DFT results

LAK ΔSCF on r2SCAN geometries predicts that a Zn atom (neighbours O at 1.93, 1.94 and 2.01 Å; H at 1.68 Å; nearest metal Zn at 3.03 Å; 1.68 Å from the defect) at an O vacancy holding one H (charge +1; as H on metal; the missing O was bonded to 2 In and 2 Zn; nearest metals Zn at 1.9 Å, Zn at 1.9 Å, In at 2.1 Å, In at 2.5 Å and Zn at 3.7 Å) in amorphous In-Ga-Zn oxide (In:Ga:Zn = 3:1:1) (remark: not checked against measurements; a learned potential made the glass; without the cell's charged background, about 0.2 eV higher per unit of positive charge) has an EB(Zn 2p) − ⟨EB(Zn 2p, defect-free film)⟩ of 0.10 eV.